Simulation summary

Formula & Space group & System & Method & Result \\
\hline
rhombohedral ordered In₀.₂₅Al₀.₇₅P & #160 & Cd_In, 1 in 4 & PET-OMat-S (machine-learned potential) & energy of substitution 0.79 eV \\
Sb3Se4 & R-3m & sheet, 2 layers & HSE06+D3(BJ) & density of states within about 0.2 eV of the Fermi energy 0.352 states/eV per atom \\